DFT results

crystal	symmetry	method	ΔEf [eV atom⁻¹]
Mn3Cu	Cmcm	r2SCAN	0.00